DFT results

formula  system  method  remark  Co 2p3/2 CLS relative to the substrate component [eV]  initial-state contribution to the Co 2p3/2 core-level shift relative to the substrate peak [eV]  relaxation contribution to the Co 2p3/2 chemical shift with respect to the substrate peak [eV]
bare Co(0001)  surface Co atom (bonded to 9 Co, and to S of the adsorbate; 0.1 Å above the adsorbate-free surface's top heavy atom) beside reacted H2S (split into S (on Co) and 2 × H (on Co)), coverage 1.19 per nm²  r²SCAN ΔSCF on r²SCAN+rVV10 geometries  other products may be lower; about the mean of a spin-split line  -0.02  -0.01  -0.01